compound & symmetry & theory & bulk modulus [GPa] & expt. \\
\hline
TbRu2P2 & I4/mmm & r²SCAN & 173 & - \\
IrMnY & Imma, #74 & r²SCAN & 128 & - \\
cadmium selenide & R3m, #160 & r²SCAN+rVV10 & 54 & CdSe (P63mc): bulk modulus = 53.2 GPa (ultrasonics) \\
C13H13N3O2 & P21, #4 & r²SCAN+rVV10 & 12 & - \\
RuFeV6 & Pm-3, #200 & r²SCAN & 207 & - \\
CrMg6S8 & Fm-3m, #225 & r²SCAN & 71 & - \\
Tb3FeB7 & Cmcm & r²SCAN & 169 & - \\
ZnIr2Mg2 & Immm, #71 & r²SCAN & 124 & - \\